[PBEsol at r2SCAN's lattice] cubic boron nitride, C_N-H_i complex, charge 0, Cs symmetry: bond length r(H–C) in the defect centre = 1.093 Å